First-principles data

tetragonal Zn2VSe4 in I-4, (001) plane strained biaxially by +2.4% / WC / calculated band gap 0.00 eV
Y2Fe2CGe2 in C2/m / BEEF-vdW / calculated band gap 0.00 eV